Simulation summary

a-SiO2 slab carrying 1.4 free OH per nm² of surface, etch step (*O)3Si(OH) + HF(g) + H2O(g) → (*O)2SiF(OH) + *OH + H2O(g) (HF breaking the Si-O back bond, with H2O as the proton's relay), Si site, reactant r(Si-O) = 1.62, 1.63, 1.65, 1.66 Å, rupture of the 1.66 Å bond, A_cell = 1.45 nm² by transition-state theory on HSE06-D3(BJ)//r²SCAN+rVV10 with a ωB97M-V cluster correction (remark: r2SCAN+rVV10 missed its lab check on barriers; a lower adsorbed state, with the proton already passed, may exist; one patch of a glass that a learned potential made; one site of one small amorphous model; the surface is metastable, as it has a lower form) => log10 of the elementary-step rate constant in s⁻¹ from the adsorbed state at T = 25 °C 2.4, log10 of the elementary-step rate constant in s⁻¹ from the adsorbed state at T = 250 °C 6.4, log10 of the elementary-step rate constant in s⁻¹ from the adsorbed state at T = 600 °C 8.5